| Formula | System | Functional | Remark | Energy of adsorption, negative when adsorption is favorable [eV] |
|---|---|---|---|---|
| MeOH adsorbed on α-cristobalite SiO2(101) with 4.9 single silanols per nm² | coverage 0.61 per nm², intact | HSE06-D3//r2SCAN+rVV10 | the same calculation in r2SCAN+rVV10 missed its lab check | -0.80 |
| benzotriazole adsorbed on Si(100)-(2×1), with one OH and one H on each dimer, and every OH on the same side of the row | intact molecule, surface coverage 0.85 nm^-2 | r2SCAN+rVV10 | not checked against measurements | -0.91 |
| SiF4 on the monoclinic HfO2(-111) facet, hydroxylated with 2.3 terminal and 2.3 bridging OH per nm² and carrying 2.3 H2O per nm² | intact molecule, surface coverage 0.76 nm^-2 | rev-vdW-DF2//r2SCAN+rVV10 | not checked against measurements; a bond of the surface opens | -1.56 |
| SiMe3F adsorbed on hydroxylated α-Al2O3(0001), with 15.3 bridging OH per nm² | intact molecule, surface coverage 0.73 nm^-2 | RPBE-D3//r2SCAN+rVV10 | not checked against measurements | -0.54 |
| Ta(NMe2)5 adsorbed on Ru(0001), with a full layer of H in fcc hollows | intact molecule, surface coverage 0.99 nm^-2 | r2SCAN+rVV10 in VASP | not checked against measurements; at best metastable, as a reacted form is lower in r2SCAN+rVV10 | -1.07 |
| EtSH adsorbed on β-Si3N4(0001) with 6.0 F and 6.0 NH per nm² | intact molecule, surface coverage 0.67 nm^-2 | RPBE-D3//r2SCAN+rVV10 | not checked against measurements | -0.43 |